Compound	Symmetry	Theory	Superconducting transition temperature from isotropic Eliashberg theory including spin-orbit coupling [K]
BaSrAu2Sb2	P-6m2, #187	isotropic Eliashberg theory in PBEsol, with spin-orbit coupling	0.0